Simulation summary

Ga3IrCa (221) (Pm-3m, no. 221) / r2SCAN / surface energy γ 1.18 J/m^2